Calculated properties

- freestanding (111)-oriented nonpolar Pbcn HfO2 thin film with a thickness of 5 cation layers, indexed on a 4.9 × 5.7 × 5.2 Å cell, with 2 H2O taken up on each face per 48 Å² cell: r²SCAN+rVV10 (remark: not checked against measurements; it may have no barrier to the lower form; only metastable) energy measured from the monoclinic (P21/c) bulk and a reservoir of free H2O at 0 K 230.2 meV per cation, energy relative to the most stable structure found for this film 52 meV per cation